Crystal, Symmetry, Functional, Result
Ta2VSi2, "P4/mbm, tetragonal", PBEsol+DMFT, long-time d-shell moment in the paramagnet (maximum over sites) 0.377 μB; max. d-shell μ_inst 1.867 μB; quasiparticle mass enhancement factor m*/m_b 1.222
titanium(IV) sulfide, "P42/mnm, tetragonal", PBEsol+DMFT, long-time d-shell moment in the paramagnet (maximum over sites) 0.045 μB; max. d-shell μ_inst 1.462 μB
Fe3CoNi2Zn2N2, "Fmmm, orthorhombic", PBEsol+DMFT, long-time d-shell moment in the paramagnet (maximum over sites) 1.776 μB; max. d-shell μ_inst 2.302 μB
La4NiPt3Si4, "C2, monoclinic", PBEsol+DMFT, long-time d-shell moment in the paramagnet (maximum over sites) 0.059 μB; max. d-shell μ_inst 1.002 μB; quasiparticle mass enhancement factor m*/m_b 1.037
Sc3Co6Cd2In, "C2/m, monoclinic", PBEsol+DMFT, long-time d-shell moment in the paramagnet (maximum over sites) 0.330 μB; max. d-shell μ_inst 1.425 μB; quasiparticle mass enhancement factor m*/m_b 1.606
CrMoPt8, "P4/m, tetragonal", PBEsol+DMFT, long-time d-shell moment in the paramagnet (maximum over sites) 2.976 μB; max. d-shell μ_inst 3.399 μB
GeVAsO6, "P312, trigonal", PBEsol+DMFT, long-time d-shell moment in the paramagnet (maximum over sites) 0.262 μB; max. d-shell μ_inst 1.496 μB; quasiparticle mass enhancement factor m*/m_b 1.256
LiYPdSn, "F-43m, cubic", PBEsol+DMFT, long-time d-shell moment in the paramagnet (maximum over sites) 0.008 μB; max. d-shell μ_inst 0.736 μB
TaTiSi2P2, P4mm, PBEsol+DMFT, long-time d-shell moment in the paramagnet (maximum over sites) 0.053 μB; max. d-shell μ_inst 1.604 μB; quasiparticle mass enhancement factor m*/m_b 1.040
Zr2VN, "Immm, orthorhombic", PBEsol+DMFT, long-time d-shell moment in the paramagnet (maximum over sites) 0.542 μB; max. d-shell μ_inst 1.920 μB; quasiparticle mass enhancement factor m*/m_b 1.380
Mn2FeNi9, "P-3m1, trigonal", PBEsol+DMFT, long-time d-shell moment in the paramagnet (maximum over sites) 3.483 μB; max. d-shell μ_inst 3.652 μB
CoTe, P63/mmc, PBEsol+DMFT, long-time d-shell moment in the paramagnet (maximum over sites) 0.321 μB; max. d-shell μ_inst 1.402 μB; quasiparticle mass enhancement factor m*/m_b 1.613
D019 MoRh3, -, PBEsol+DMFT, long-time d-shell moment in the paramagnet (maximum over sites) 0.092 μB; max. d-shell μ_inst 1.796 μB; quasiparticle mass enhancement factor m*/m_b 1.170
Ni2PdO4, "Cmmm, orthorhombic", PBEsol+DMFT, long-time d-shell moment in the paramagnet (maximum over sites) 1.888 μB; max. d-shell μ_inst 1.919 μB
beta-niobium subcarbide, -, PBEsol+DMFT, long-time d-shell moment in the paramagnet (maximum over sites) 0.063 μB; max. d-shell μ_inst 1.691 μB; quasiparticle mass enhancement factor m*/m_b 1.087
HfPdGe, "P63mc, hexagonal", PBEsol+DMFT, long-time d-shell moment in the paramagnet (maximum over sites) 0.015 μB; max. d-shell μ_inst 0.812 μB; quasiparticle mass enhancement factor m*/m_b 1.009